Simulation summary

DFT (r2SCAN) run on Sr7Al6HfO18 (R-3, rhombohedral) finished: ρ = 4.43 g/cm^3, cohesive energy per atom = 6.10 eV/atom
DFT (r2SCAN) run on Au3Hg (Pm-3m, cubic) finished: ρ = 17.85 g/cm^3, energy relative to competing phases = 50 meV per atom, cohesive energy per atom = 2.62 eV/atom, total DOS at the Fermi energy = 0.30 per eV per atom
r2SCAN+rVV10 run on zinc-blende ZnS (F-43m, cubic) finished: ρ = 4.18 g/cm^3, energy relative to competing phases = -571 meV per atom, cohesive energy per atom = 3.35 eV/atom [observed: density = 4.1 g/cm³ (β (cubic), theoretical density), cohesive energy = 609 kJ/mol (zinc blende)]
DFT (r2SCAN) run on Ag3Zn5Al3 (P3m1) finished: ρ = 6.89 g/cm^3, energy relative to competing phases = 104 meV per atom, cohesive energy per atom = 2.36 eV/atom, total DOS at the Fermi energy = 0.25 per eV per atom
DFT (r2SCAN) run on Fe6WO12 (R-3, rhombohedral) finished: ρ = 6.09 g/cm^3, energy relative to competing phases = 75 meV per atom, cohesive energy per atom = 5.42 eV/atom
DFT (r2SCAN) run on CdZn3Mn4S8 (P1) finished: ρ = 3.85 g/cm^3, energy relative to competing phases = 13 meV per atom, cohesive energy per atom = 3.64 eV/atom
DFT (r2SCAN) run on LaIrB (P42/mmc, tetragonal) finished: ρ = 9.19 g/cm^3, energy relative to competing phases = 394 meV per atom, cohesive energy per atom = 6.13 eV/atom, total DOS at the Fermi energy = 0.74 per eV per atom
DFT (r2SCAN) run on Nowotny–Juza LiZnP finished: ρ = 3.69 g/cm^3, energy relative to competing phases = -132 meV per atom, cohesive energy per atom = 2.80 eV/atom
DFT (r2SCAN) run on V2Fe6Co (I4/mmm) finished: ρ = 7.64 g/cm^3, energy relative to competing phases = 14 meV per atom, cohesive energy per atom = 4.80 eV/atom, total DOS at the Fermi energy = 0.39 per eV per atom
r2SCAN+rVV10 run on Sc3GeTe2 (Immm, orthorhombic) finished: ρ = 5.38 g/cm^3, energy relative to competing phases = 18 meV per atom, cohesive energy per atom = 4.88 eV/atom, total DOS at the Fermi energy = 0.39 per eV per atom
DFT (r2SCAN) run on CaRuSi3 (I4mm, tetragonal) finished: ρ = 4.37 g/cm^3, cohesive energy per atom = 4.97 eV/atom, total DOS at the Fermi energy = 0.386 per eV per atom
DFT (r2SCAN) run on CaPr2YZn2 (P4mm) finished: ρ = 5.25 g/cm^3, energy relative to competing phases = 33 meV per atom, total DOS at the Fermi energy = 1.01 per eV per atom
DFT (r2SCAN) run on Ti3BeB5 (P-62m) finished: ρ = 4.30 g/cm^3, energy relative to competing phases = 18 meV per atom, cohesive energy per atom = 6.38 eV/atom, total DOS at the Fermi energy = 0.20 per eV per atom
r2SCAN+rVV10 run on Cu2InSbS4 (Cm, monoclinic) finished: ρ = 4.86 g/cm^3, energy relative to competing phases = 28 meV per atom, cohesive energy per atom = 3.71 eV/atom
r2SCAN+U run on Mg2P2O7 (Fdd2, orthorhombic), spin polarisation off finished: ρ = 3.09 g/cm^3 [observed: Mg2P2O7 (monoclinic, P21/c): density = 3.06 g/cm³]
DFT (r2SCAN) run on Sr2CdO3 (P-3m1, trigonal) finished: ρ = 5.96 g/cm^3, energy relative to competing phases = 21 meV per atom, cohesive energy per atom = 4.57 eV/atom
DFT (r2SCAN) run on ScTiTe2 (P-3m1) finished: ρ = 5.83 g/cm^3, energy relative to competing phases = 75 meV per atom, cohesive energy per atom = 4.38 eV/atom, total DOS at the Fermi energy = 0.55 per eV per atom
r2SCAN+rVV10 run on Cs3InSbAs (Ima2, orthorhombic) finished: ρ = 4.59 g/cm^3, energy relative to competing phases = 27 meV per atom, cohesive energy per atom = 2.42 eV/atom
r2SCAN+rVV10 run on LiInAlGeSb (R3m, rhombohedral) finished: ρ = 4.70 g/cm^3, energy relative to competing phases = 25 meV per atom, cohesive energy per atom = 3.24 eV/atom
r2SCAN+rVV10 run on SiP (P-3m1, trigonal) finished: ρ = 2.36 g/cm^3, energy relative to competing phases = 8 meV per atom, cohesive energy per atom = 4.35 eV/atom [observed: SiP (Cmc21): density = 2.4 g/cm³ (powder)]
DFT (r2SCAN) run on SnO (P213, cubic) finished: ρ = 6.16 g/cm^3, energy relative to competing phases = 150 meV per atom, cohesive energy per atom = 4.30 eV/atom [observed: SnO (P4/nmm): cohesive energy = 837.1 kJ/mol (atomisation enthalpy at 298 K); SnO (tetragonal, P4/nmm): density = 6.45 g/cm³ (298 K)]
r2SCAN+rVV10 run on Pb4MgSe5 (I4) finished: ρ = 7.53 g/cm^3, energy relative to competing phases = 32 meV per atom, cohesive energy per atom = 3.56 eV/atom
DFT (r2SCAN) run on CaMg8B12O3 (P3m1, trigonal) finished: ρ = 2.89 g/cm^3, energy relative to competing phases = 88 meV per atom, cohesive energy per atom = 4.97 eV/atom, total DOS at the Fermi energy = 0.16 per eV per atom
DFT (r2SCAN) run on orthorhombic antiperovskite Ba3GeO finished: ρ = 5.35 g/cm^3, energy relative to competing phases = -29 meV per atom, cohesive energy per atom = 4.08 eV/atom
DFT (PBEsol) run on ZnAl5 (P63/mmc, hexagonal) finished: ρ = 3.49 g/cm^3, energy relative to competing phases = 12 meV per atom, total DOS at the Fermi energy = 0.36 per eV per atom
DFT (r2SCAN) run on In2PS (I41/amd, tetragonal) finished: ρ = 5.73 g/cm^3, energy relative to competing phases = 119 meV per atom, cohesive energy per atom = 3.21 eV/atom, total DOS at the Fermi energy = 0.21 per eV per atom
DFT (r2SCAN) run on Ho2Cu2In (P4/mbm, tetragonal) finished: ρ = 9.23 g/cm^3, energy relative to competing phases = -35 meV per atom, total DOS at the Fermi energy = 0.70 per eV per atom
DFT (PBEsol) run on LiHoMgWN4 (Pc, monoclinic) finished: ρ = 6.84 g/cm^3, energy relative to competing phases = 61 meV per atom
DFT (r2SCAN) run on Fe5TiO8 (R-3m, rhombohedral) finished: ρ = 5.10 g/cm^3, energy relative to competing phases = 43 meV per atom, cohesive energy per atom = 5.52 eV/atom, total DOS at the Fermi energy = 0.44 per eV per atom
DFT (r2SCAN) run on TlGa3Al4I16 (P1, triclinic) finished: ρ = 4.01 g/cm^3, energy relative to competing phases = 5 meV per atom, cohesive energy per atom = 2.57 eV/atom
DFT (r2SCAN) run on Be2GeS4 (P-42m) finished: ρ = 3.00 g/cm^3, energy relative to competing phases = 56 meV per atom, cohesive energy per atom = 4.14 eV/atom
DFT (r2SCAN) run on CaLa4O6 (C2/m, monoclinic) finished: ρ = 6.20 g/cm^3, energy relative to competing phases = 119 meV per atom, cohesive energy per atom = 6.42 eV/atom, total DOS at the Fermi energy = 0.17 per eV per atom